DFT results

- monoclinic HfO2 in #14, palladium at the hafnium position (PdHf), charge +2, spin 1, about C1 symmetry, nucleus: O with 1 Pd at 2.00 Å and 2 Hf at 2.29 to 2.39 Å, with the most spin: r2SCAN on HSE06 geometries quadrupole coupling eQVzz/h of ¹⁷O -8.49 MHz, net spin on the atom (in its Voronoi cell) 0.733 electrons
- corundum (Al2O3), silicon at the aluminum position paired with magnesium at the aluminum position (SiAl–MgAl), charge +1, spin 1/2, about C1 symmetry, nucleus: O with 3 Al at 1.87 to 2.05 Å and 1 Mg at 2.33 Å, with the most spin: r2SCAN on HSE06 geometries quadrupole coupling eQVzz/h of ¹⁷O -9.46 MHz, net spin on the atom (in its Voronoi cell) 0.585 electrons